Simulation summary

- polar Pca2_1 Hf0.5Zr0.5O2(001) slab between the Ti faces of two TiN(111) electrodes shorted together, 8 cation planes thick, ordered alloy, rock-salt TiN strained to fit the film, abrupt single-domain model, polarization counted from cubic fluorite, with Nb in place of the metal of the electrode's first plane at its top interface, polarized toward the top interface, at the interface that the polarization points away from: r²SCAN+rVV10 (remark: not checked against measurements) area-normalised count of contacts from film hafnium to electrode titanium 13.9 per nm², min. contact length (film Hf to electrode Ti) 2.96 Å, average Hf–Ti contact length (Hf in the film, Ti in the electrode) 3.48 Å
- polar Pca2_1 HfO2(001) slab between the Ti faces of two TiN(111) electrodes shorted together, 8 cation planes thick, rock-salt TiN strained to fit the film, abrupt single-domain model, polarization counted from cubic fluorite, with 1/2 F added for each outermost cation at its top interface, polarized toward the top interface, at the interface that the polarization points toward: r²SCAN+rVV10 (remark: not checked against measurements) area-normalised count of contacts from film hafnium to electrode titanium 26.7 per nm², min. contact length (film Hf to electrode Ti) 2.83 Å, average Hf–Ti contact length (Hf in the film, Ti in the electrode) 3.33 Å